Computed values

Task: estimate the ωB97M-V//r²SCAN+rVV10 result for the reaction Zr(CH3)3* + F* → Zr vacancy + ZrF(CH3)3(g) at a top Zr atom (originally bonded to 6 F) on β-ZrF4 (100) facet (1.54 nm² surface cell) (remark: not checked against measurements).
Answer: desorption energy of the etch product 2.82 eV

Q: What does r²SCAN+rVV10 on rev-vdW-DF2 geometries give for an ordered monolayer of the thiol C11H24S (R-SH → RS* + H*, R = undecyl, H* on a surface anion) on clean anatase TiO2(101) surface (surface density 5.17 molecules per nm², 2 in each cell) (remark: not checked against measurements; protons moved, so the layer isn't quite the equation's product)?
A: The reaction energy per molecule (from the uncoated surface and the gas, negative if favourable) is -1.73 eV.

Task: estimate the HSE06 on r²SCAN geometries result for an O atom (neighbours Ga at 1.84 Å (which has 4 O), Ga at 1.86 Å (4 O), Ga at 1.94 Å (3 O); 3.18 Å from the defect) at an O vacancy (charge 0; the missing O was bonded to 2 Ga and 1 Zn; nearest metals Zn at 1.6 Å, Ga at 1.6 Å, Ga at 2.7 Å, Zn at 3.7 Å and Ga at 3.7 Å) in amorphous Ga-Zn-O with Ga:Zn = 1:1 (remark: such values missed their lab check; a learned potential made the glass).
Answer: quadrupole coupling C_Q of ¹⁷O 5.31 MHz and field-gradient asymmetry η 0.34

Q: What does DFT-r2SCAN give for an H atom (neighbours Ga at 1.59 Å (which has 3 O), Zn at 2.05 Å (4 O); nearest O at 2.51 and 2.65 Å) at an O vacancy holding one H (charge +1; as H on metal; the missing O was bonded to 2 Ga and 2 Zn; nearest metals Ga at 1.8 Å, Ga at 2.3 Å, Zn at 2.3 Å, Zn at 2.5 Å and Zn at 3.2 Å) in amorphous multicomponent oxide with In, Ga and Zn cations in a mole ratio of 1:3:6 (remark: such values missed their lab check, which had only other elements; a learned potential made the glass)?
A: The quadrupole coupling C_Q of ²H is 0.069 MHz and the field-gradient asymmetry η is 0.22.